{"compound": "Rh(111) with a terrace Br coverage of 1.0 nm⁻²", "system": "etch step *RhBr2 + *Br → RhBr3(g) (the Rh is an adatom, and takes Br from the terrace), lateral cell area of 0.99 nm²", "method": "rev-vdW-DF2//r²SCAN+rVV10", "remark": "not checked against measurements; its electronic state is in doubt; r2SCAN+rVV10's magnetism here may be an artefact", "ΔE_r to the lowest-energy adsorbed product found [eV]": 0.24}
{"compound": "the reaction CH3C(CH)OH* → CH3C(C)OH* + H* on Ru(0001)", "method": "optB88-vdW//rev-vdW-DF2", "remark": "not checked against measurements", "ΔE of reaction with adsorbates at infinite separation [eV]": -0.45}
{"compound": "bare W(110)", "system": "reaction MoO2Cl2 → MoOCl2* + O* at a full inhibitor layer of 3-hexyne (bound by hexyne → C6H9* + ½ H2; 3.4 per nm²), 1.48 nm² cell", "method": "rev-vdW-DF2//r²SCAN+rVV10", "remark": "not checked against measurements", "reaction energy before product desorption, relative to the separated reactants [eV]": -2.80}
{"compound": "Cu (111), bare", "system": "reaction Si(nPr)(OMe)3 → C6H15O3Si* + H* (by C-H scission; Si(nPr)(OMe)3 = trimethoxy(propyl)silane), lateral cell area: 1.48 nm²", "method": "r²SCAN+rVV10", "remark": "not checked against measurements", "ΔE_rxn (separated reactants → adsorbed products, surface annealed) [eV]": -0.72}
{"compound": "OH-terminated amorphous HfO2 (6.7 OH nm⁻²)", "system": "reaction Hf(NMe2)4 → HfC8H24N4(H)* (in which the surface's O-H bond parts, with what it took from the surface in brackets; Hf(NMe2)4 = tetrakis(dimethylamido)hafnium) at a full inhibitor layer of butylphosphonic acid (bound by BuPO3H2 + OH* → PC4H10O3* + H2O; 3.3 per nm²), less one molecule per cell,, lateral cell area: 1.19 nm²", "method": "optB88-vdW//r²SCAN+rVV10", "remark": "not checked against measurements; one patch of a glass that a learned potential made", "reaction energy before product desorption, relative to the separated reactants [eV]": -1.95}
{"compound": "Ti(NH3)I3* dissociation to Ti(NH2)I3* + H* on the TiN(100) surface exposing both N and Ti", "method": "RPBE//rev-vdW-DF2", "remark": "this method puts whole depositions too far uphill", "ΔE of reaction with adsorbates at infinite separation [eV]": -0.47}
{"compound": "methylated amorphous SiO2 (a model of SiOCH), with 2.8 Si-CH3 and 1.4 OH per nm²", "system": "reaction APTES → C9H22NO3Si* + H* (by N-H scission, opening one of the surface's Si-O bonds; APTES = (3-aminopropyl)triethoxysilane), 1.45 nm² cell", "method": "r²SCAN+rVV10", "remark": "not checked against measurements; one patch of a glass that a learned potential made; the slab may have a lower form", "reaction energy before product desorption, relative to the separated reactants [eV]": -0.90}
{"compound": "Si(100)-(2×1) with one OH and one H per dimer, all OH on the same side of the dimer row", "system": "reaction O-H* + O-SiH2Cl* → (O)2SiH2* + HCl (later ligand exchange; following O-H* + SiH2Cl2 → O-SiH2Cl* + HCl; the grafted Si is bonded to one O of the surface), 1.18 nm² slab cell", "method": "RPBE//r²SCAN+rVV10", "remark": "not checked against measurements", "reaction energy to the separated products [eV]": 0.23, "reaction energy ΔE before by-product desorption, products adsorbed [eV]": 0.41, "product desorption energy [eV]": -0.18}